DFT results

r2SCAN+rVV10 with HSE06 band edges gives phosphorene on ZrS3 (remark: this method failed a lab check: barrier for holes) a valence-band edge of ZrS3 above that of phosphorene of -1.27 eV. r2SCAN+rVV10 predicts that Cmc21 WP2(010) on P-3m1 BaMg2P2(10-11), fit 2 (remark: this method failed a lab check: work of separation) has a work of separation (WoS) of 0.696 J/m². r2SCAN+rVV10 gives bcc tungsten(110) with a hexagonal Ta3AlC2(0001) overlayer a work of separation (WoS) of 5.80 J/m², a shortest nearest-neighbour distance across the interface of 2.65 Å and a work function difference (Ta3AlC2 minus W) of 0.0933 eV. r2SCAN+rVV10 predicts that cubic boron phosphide (110) with an orthorhombic YGe3(010) overlayer, lattice match 2 has a shortest nearest-neighbour distance across the interface of 2.04 Å and an interface dipole potential step ΔV of -0.483 eV. r2SCAN+rVV10 gives Pm-3m CsBr(110) on Pn-3m Cu2O(110) a shortest nearest-neighbour distance across the interface of 2.29 Å and an interface dipole potential step ΔV of -1.32 eV. r2SCAN+rVV10 predicts that zinc-blende beryllium telluride (100) with a cubic Pd13Te3(100) overlayer (remark: this method failed a lab check: work of separation) has a work of separation (WoS) of 1.86 J/m². r2SCAN gives MoAlGe (P3_212, no. 153) a W_adh with Zn(0001) (DFT, r²SCAN) of 2.33 J/m². r2SCAN+rVV10 with HSE06 band edges gives P41212 SiO2(100) on Pbam PbZrO3(100) a valence-band edge of SiO2 above that of PbZrO3 of -3.80 eV and a conduction-band edge of SiO2 above that of PbZrO3 of 0.224 eV. HSE06 + spin-orbit coupling predicts that In0.5Ga0.5As/Zn0.125Mg0.875S0.0625Se0.9375 on In0.5Ga0.5As(110) (remark: this method failed a lab check: barrier for electrons) has a conduction-band edge of Zn0.125Mg0.875S0.0625Se0.9375 above that of In0.5Ga0.5As of 0.872 eV. r2SCAN+rVV10 with HSE06 band edges gives the hexagonal tantalum diboride (10-11)/cubic potassium bromide (110) interface (remark: this method failed a lab check: a barrier's change between two metals on one substrate) an n-type Schottky barrier of 2.16 eV and a p-type Schottky barrier of 3.35 eV. r2SCAN+rVV10 predicts that delafossite cuprous chromite (11-20) with a trigonal selenium(10-10) overlayer has a work of separation (WoS) of 0.583 J/m², a shortest nearest-neighbour distance across the interface of 2.57 Å and an interface dipole potential step ΔV of 0.00210 eV. r2SCAN+rVV10 gives molybdenum diselenide monolayer supported on tin(101) an unrelaxed interfacial cleavage energy of 0.389 J/m², an out-of-plane spacing between the 2D layer and the electrode of 3.09 Å, a WF of the contact of 4.36 eV and a sheet-induced vacuum level shift of 0.237 eV. r2SCAN+rVV10 with HSE06 band edges gives silicon carbide (110) (F-43m) with a cubic germanium telluride (100) overlayer a valence-band edge of GeTe above that of SiC of 2.13 eV and a conduction-band edge of GeTe above that of SiC of 0.192 eV. r2SCAN gives a Mo3Ti/amorphous zirconia stack (remark: a learned potential made the glass; this method failed a lab check: effective work function on HfO₂) a metal gate effective work function of 3.99 eV. r2SCAN+rVV10 with HSE06 band edges predicts that rhombohedral alumina(0001) with a hexagonal cadmium selenide (0001)A overlayer, lattice match 2 has a valence-band edge of CdSe above that of Al2O3 of 3.01 eV and a conduction-band edge of CdSe above that of Al2O3 of -3.73 eV. r2SCAN predicts that Hf2Sn (P63/mmc) has a G of 60 GPa and a modulus of elasticity of 155 GPa. r2SCAN+rVV10 gives F-43m CdS(110) on Pnma Sr3SiO(100) a work of separation (WoS) of 1.49 J/m², a shortest nearest-neighbour distance across the interface of 2.49 Å and an interface dipole potential step ΔV of 2.91 eV. r2SCAN+rVV10 predicts that a bilayer with WSeTe on top of zirconium disulfide (remark: unreliable, as it has next to no gap) has an adhesion energy of 16.5 meV Å⁻², a d_interlayer of 3.56 Å and a potential step due to the interface dipole of -0.601 eV. r2SCAN gives Bi2GeO5 (Cmc21) a net magnetization of 0.00 μ_B/atom. r2SCAN+rVV10 predicts that hexagonal molybdenum ditelluride (0001) with an orthorhombic germanium selenide (100) overlayer has a work of separation (WoS) of 0.360 J/m², a shortest nearest-neighbour distance across the interface of 3.55 Å and an interface dipole potential step ΔV of 0.0622 eV. r2SCAN+rVV10 predicts that Pm-3m PrCd(100) on Fm-3m NbN(100) has a work of separation (WoS) of 1.90 J/m², a shortest nearest-neighbour distance across the interface of 2.50 Å and a work function difference (PrCd minus NbN) of -0.295 eV. r2SCAN+rVV10 predicts that hexagonal tungsten carbide (11-20) with an orthorhombic copper germanide (001) overlayer has a work of separation (WoS) of 3.33 J/m², a shortest nearest-neighbour distance across the interface of 1.96 Å and a work function difference (Cu3Ge minus WC) of -0.0359 eV. r2SCAN gives a W3Nb/amorphous alumina stack (remark: a learned potential made the glass; this method failed a lab check: effective work function on HfO₂) a metal gate effective work function of 4.09 eV. r2SCAN+rVV10 with HSE06 band edges predicts that cubic zinc gallate (100) with a zinc-blende zinc telluride (100) overlayer, lattice match 2 has a valence-band edge of ZnTe above that of ZnGa2O4 of 3.42 eV and a conduction-band edge of ZnTe above that of ZnGa2O4 of 1.04 eV. r2SCAN+rVV10 with HSE06 band edges predicts that monolayer PdSe2 on Pb(111) (remark: this method failed a lab check: a barrier's change between two contacts, against spectra) has an n-type Schottky barrier of 0.681 eV and a p-type Schottky barrier of 1.56 eV. r2SCAN+rVV10 predicts that tetragonal tellurium dioxide (101) with a rhombohedral silver indium oxide (01-12) overlayer has a work of separation (WoS) of 0.592 J/m², a shortest nearest-neighbour distance across the interface of 2.09 Å and an interface dipole potential step ΔV of 0.518 eV. r2SCAN gives Er3AlC(110) surface (Pm-3m, no. 221) a workfunction of 2.39 eV. r2SCAN+rVV10 predicts that P4/mmm MnGa(110) on F-43m AlP(110), fit 2 has a shortest nearest-neighbour distance across the interface of 2.34 Å and an interface dipole potential step ΔV of -0.180 eV. r2SCAN+rVV10 with HSE06 band edges gives the bcc tantalum(110)/cubic copper(I) iodide (110) interface (remark: this method failed a lab check: a barrier's change between two metals on one substrate) an n-type Schottky barrier of 1.09 eV and a p-type Schottky barrier of 1.46 eV. r2SCAN+rVV10 with HSE06 band edges gives rhodium(111) bonded to lithium gallate (010) an n-type Schottky barrier of 1.90 eV. r2SCAN+rVV10 gives germanium monosulfide monolayer supported on zirconium(10-10) (remark: the sheet didn't stay whole) an unrelaxed interfacial cleavage energy of 6.14 J/m², an out-of-plane spacing between the 2D layer and the electrode of 1.08 Å, a WF of the contact of 3.71 eV and a sheet-induced vacuum level shift of 1.05 eV. r2SCAN+rVV10 with HSE06 band edges predicts that antiperovskite potassium auride oxide (110) with a cubic cadmium telluride (110) overlayer has a valence-band edge of CdTe above that of K3AuO of -1.16 eV and a conduction-band edge of CdTe above that of K3AuO of -1.27 eV.